BiInO₄ [P2/c, #13]; G₀W₀@r2SCAN (with r2SCAN's spin-orbit coupling added); calculated ΔEg (direct minus fundamental, SOC-corrected G0W0) 0.00 eV